According to r2SCAN, LaAu intermetallic (#63) has an unscreened plasma frequency of 4.02 eV, a Fermi velocity vF (rms) of 5.24 ×10⁵ m/s, a ρλ of 17.0 ×10⁻¹⁶ Ω m², a lowest Drude plasma frequency of 3.85 eV, a ħω_p (max) of 4.22 eV and a best-axis ρλ of 15.2 ×10⁻¹⁶ Ω m².